DFT results

Compound	Case	Functional	Remark	Result
NiAl(110)/YF3(001) (β-YF3 type) stack	-	r²SCAN+rVV10 with HSE06 band edges	-	electron Schottky barrier 3.89 eV
Hf(0001) on Li2O(110) (antifluorite structure)	-	r²SCAN+rVV10 with HSE06 band edges	-	electron Schottky barrier 2.28 eV
Tl(0001)/YF3(111) (β-YF3 type) stack	-	r²SCAN+rVV10	this method failed a lab check: a work of adhesion's change between two substrates	ideal work of separation 0.35 J/m²; work of adhesion Wad (at most 2γ_metal) 0.35 J/m²; wetting angle 104 °
Ca3WO6(10-1)/InSb(110) heterojunction	-	r²SCAN+rVV10 with HSE06 band edges	-	valence band offset Ev(Ca3WO6) − Ev(InSb) -3.61 eV; conduction band offset Ec(Ca3WO6) − Ec(InSb) 0.92 eV
NiSb(10-10)/Mo2GaC(0001) interface	-	r²SCAN+rVV10	-	ideal work of separation 2.92 J/m²; closest atomic contact across the interface 2.69 Å; work function difference (NiSb minus Mo2GaC) 0.00 eV
RuAs2(001)/LiO(0001) heterojunction	-	r²SCAN+rVV10 with HSE06 band edges	-	valence band offset Ev(RuAs2) − Ev(LiO) 0.57 eV; conduction band offset Ec(RuAs2) − Ec(LiO) -2.79 eV
a-P0.6Ga0.4O2.1/4H-SiC heterojunction	-	r²SCAN	a learned potential made the glass	insulator density 2.754 g/cm3; gate dielectric optical permittivity ε_opt 2.243
orthorhombic BaTiO3(010)/Cu2WS4(001) interface	-	r²SCAN+rVV10	-	ideal work of separation 0.34 J/m²; closest atomic contact across the interface 3.05 Å; interface dipole potential 0.16 eV
AgGaS2(110)/KHoS2(10-11) heterojunction	-	r²SCAN+rVV10 with HSE06 band edges	4f levels left out	valence band offset Ev(AgGaS2) − Ev(KHoS2) 0.47 eV; conduction band offset Ec(AgGaS2) − Ec(KHoS2) -0.44 eV
Pt/GaAs junction, Pt(001) on GaAs(001), with Be_Ga at the interface	incorporated dose: 1.56x10^14 at/cm2	HSE06	a nearly equal site gives another shift; a coarse k-mesh; a lone dopant may differ; an idealized interface; the same calculation in r2SCAN failed its lab check on Si and Ge	electron barrier change due to interface doping, ΦBn(doped) − ΦBn(clean) -0.07 eV
SrWO4(112)/triclinic HfZrO4(001) [baddeleyite (001)] interface	-	r²SCAN+rVV10	-	ideal work of separation 1.56 J/m²; closest atomic contact across the interface 2.02 Å; interface dipole potential -0.22 eV
crystalline MoYC2 on top of a-Al2O3, with 4.5 O/nm² at the interface	-	r²SCAN with HSE06 band edges	a learned potential made the glass; doubtful	hole Schottky barrier 4.458 eV
Pb(111)–1L phosphorene interface	-	r²SCAN+rVV10 with HSE06 band edges	this method failed a lab check: a barrier's change between two contacts, against spectra	electron Schottky barrier 0.358 eV; hole Schottky barrier 1.159 eV
F-43m InP(111)B on R3m InSe(0001)	-	r²SCAN+rVV10 with HSE06 band edges	-	valence band offset Ev(InP) − Ev(InSe) 1.09 eV; conduction band offset Ec(InP) − Ec(InSe) 1.35 eV
MoSi2 deposited on Si(001), with Te segregated at the interface	-	r²SCAN	-	interfacial energy γ 1.71 J/m²
tetragonal ZrO2(001)/PbTe(100) heterojunction	-	r²SCAN+rVV10 with HSE06 band edges	-	valence band offset Ev(ZrO2) − Ev(PbTe) -3.80 eV
a-SiO2/largely crystalline HfO2 with a dipole layer of mixed oxide, 50% Be plus 50% Ra	-	r²SCAN	a learned potential made the glass	gate threshold voltage shift -0.628 V; thickness added by the inserted layer 2.416 Å; (E − E_crystalline oxide) per cation -0.637 eV
Ge-doped TiC(111)/4H-SiC(000-1) interface (Ge on Si site)	incorporated dose: 3.05x10^14 at/cm2	r²SCAN	an idealized interface; this method failed its lab check on Si and Ge	E_interface − E_bulk(4H-SiC) of the dopant 0.03 eV; electron barrier change due to interface doping, ΦBn(doped) − ΦBn(clean) -0.02 eV
Ti5Ge3 on 3C-SiC(001)	-	r²SCAN	-	interfacial energy γ 2.04 J/m²
O as an interstitial at the interface of NiSi(212) on Si(001)	0.56×10¹⁴ per cm²	r²SCAN	another sort of site lies lower; an idealized interface; this method failed its lab check	electron barrier change due to interface doping, ΦBn(doped) − ΦBn(clean) -0.01 eV
Pt(111)/ZrO2(101) (tetragonal zirconia structure) stack	-	r²SCAN+rVV10 with HSE06 band edges	-	electron Schottky barrier 2.64 eV
La2Si2O7(011)/YScO3(100) interface	-	r²SCAN+rVV10	-	ideal work of separation 1.08 J/m²; closest atomic contact across the interface 2.18 Å; interface dipole potential -2.01 eV
Cmcm ScGe(010) on C2/c VS4(11-1)	-	r²SCAN+rVV10	this method failed a lab check: work of separation	ideal work of separation 1.61 J/m²
TiSi2(001) (Fddd) on a CsN3(110) substrate	-	r²SCAN+rVV10 with HSE06 band edges	this method failed a lab check: a barrier's change between two metals on one substrate	electron Schottky barrier 2.42 eV; hole Schottky barrier 2.98 eV